Simulation summary

Crystal  Symmetry  Case  experimental value  Method  Calculated Eg [eV]
tetragonal perovskite BaO3Ti  -  -  band gap 3.3 eV (tetragonal)  HSE06 hybrid DFT  3.15
sodium gallium telluride NaGaTe2  P-4m2, tetragonal  -0.5% isotropic strain within the (001) plane  -  HSE06 hybrid DFT  1.14
ordered Hf0.5Ti0.5SiO4  I-4m2, tetragonal  lattice fixed to that of HfSnSi2O8  -  DFT (PBEsol)  2.42
C9H5N  P-1, triclinic  -  -  GW (G0W0@r2SCAN)  5.19
lead mercury magnesium telluride PbHg2MgTe4  R3m, rhombohedral  -  -  HSE06 hybrid DFT  0.83
intermetallic CoCuAuNi2  P4mm, tetragonal  -0.8% isotropic strain within the (001) plane  -  HISS  0.00
Cu2GeS4Zn  Ama2, orthorhombic  -1.5% isotropic strain within the (100) plane  unstrained Cu2GeS4Zn (orthorhombic, Pmn21): band gap 2.1 eV  DFT (PBEsol)  0.00
TiSi  Cmmm  +0.5% uniaxial strain along [001]  unstrained TiSi (Pnma): band gap 0 eV (metallic, no gap)  SG4  0.00